First-principles data

wurtzite AlN in P6_3mc, As_{N} defect, charge +1, spin 1/2, about C3v symmetry, nucleus: Al with 4 N at 1.90 to 1.91 Å, 3.13 Å from the atom with the most spin by hybrid DFT (HSE06) (remark: the isotropic part lacks core polarization) => smallest-magnitude principal value of the ²⁷Al hyperfine tensor 4.31 MHz, intermediate-magnitude principal component of A(²⁷Al) 4.31 MHz, largest-magnitude principal value of the ²⁷Al hyperfine tensor 4.93 MHz